Computed values

- a-Ga-Zn-O (cation ratio Ga:Zn = 5:1), O atom (bonded to 3 Ga; 3.87 Å from the defect) at an O vacancy (charge +2; the missing O was bonded to 4 Ga; nearest metals Ga at 2.0 Å, Ga at 2.1 Å, Ga at 2.3 Å, Ga at 2.4 Å and Ga at 3.6 Å): LAK on r2SCAN geometries (remark: such values missed their lab check; a learned potential made the glass) C_Q(¹⁷O) 5.44 MHz
- polar o-phase (Pca21) ZrO₂ (101) film with 4 layers of metal ions and vacuum on both sides, polar axis c, with 1 × (F⁻ added on the positive face and O replaced by F on the negative face) per 37 Å² cell: PBEsol on r2SCAN+rVV10 geometries (remark: not checked against measurements; the bare film is only metastable) reaction energy ΔEr of the bare film with HF, releasing H₂O, per pair of charges placed on the faces (negative if exothermic) -3.164 eV
- first intermediate in the aqueous cleavage of the Si-Ge bond of SiF₃-Ge(GeH₃)₃ (a cluster model of SiGe) by F⁻, 3 further explicit waters, etchant at 1 mol/L, associative path; at this point: adduct: B3LYP-D4/C-PCM Si–Ge distance to the leaving group 2.394 Å
- HCl-adsorbed anatase TiO₂(001) (3.1 HCl/nm², initially bare), removal of one surface atom as H2O(g), 1.28 nm² cell: rev-vdW-DF2//r2SCAN+rVV10 (remark: not checked against measurements; a rebuilt layer, which a real surface needn't reach; an upper bound; the starting surface has a lower form) minimum removal energy over the sites sampled, any ligands coming from the surface 1.08 eV
- rutile SnO2 (P42/mnm), In on Sn's site next to In on Sn's site, charge -1, spin 1/2, about Cs symmetry, nucleus: Sn with 6 O at 2.03 to 2.09 Å, 3.71 Å from the atom with the most spin: hybrid DFT (HSE06) (remark: the isotropic part lacks core polarization) isotropic ¹¹⁹Sn hyperfine coupling constant A_iso 10.9 MHz, ¹¹⁹Sn dipolar hyperfine coupling T (A∥ = a_iso + 2T) -0.44 MHz
- Sr adatom on suspended single-layer 1H-MoS₂ with a single Re_Mo substitution: r2SCAN+rVV10 (remark: not checked against measurements) Eb for penetration through the sheet, from the landing site 7.76 eV
- rutile TiO2 with 1 Zn for Ti and 2 Sb for Ti in 16 formula units, lowest arrangement found, stress-free, space group P1: r2SCAN+rVV10 (remark: not checked against measurements; the rutile cell can't hold a distortion that may lower it; its symmetry isn't settled) maximum displacement d_max of O from its ideal site 0.10 Å
- ScAl (Pm3̄m), Re diffusion by exchange with a vacancy, on Al's site, paired with a vacancy of Al: PBEsol on r2SCAN geometries (remark: not checked against measurements; activation energies built on it missed their lab check) barrier to long-range 3D migration 2.89 eV, maximum saddle-point energy of the dopant-moving jumps, with the lowest dopant–vacancy pair as zero 2.89 eV